LaScO3 (perovskite), P21/m phase, (001) film, biaxial strain of +2%, a ≤ b in pseudocubic notation by PBEsol (remark: the same calculation in r2SCAN+rVV10 missed its lab check; r2SCAN+rVV10 missed a lab check of how strain shifts anatase's soft mode) → soft-mode frequency along a 147 cm-1, soft-mode frequency along b 122 cm-1, soft-mode frequency along c 147 cm-1, soft-mode share of the ionic permittivity along a 0.40, soft-mode share of the ionic permittivity along b 0.57, soft-mode share of the ionic permittivity along c 0.19